Simulation summary

Ta (space group Im-3m), Zr substituting for Ta, 6.25% Zr by GGA-PBEsol -> N(E) within ~0.4 eV of EF 1.317 states/eV per atom
Si2CGe (space group P3m1), neutral Ge vacancy (site 1 of 2), 32-atom cell by GGA-PBE -> N(E) within ~0.4 eV of EF 0.151 states/eV per atom